Simulation summary

compound & system & functional & remark & energy change ΔE [meV Å⁻²] \\
\hline
vertical stack of monolayer GaSe (top) and polar monolayer CuBiP$_{2}$Se$_{6}$ (bottom) & √3×√3 on 1×1 coincidence cells with 30° rotation, polar layer strained, dipole flipped from away from GaSe to toward it & rev-vdW-DF2 & not checked against measurements; sensitive to the choice of valence shells & -0.35 \\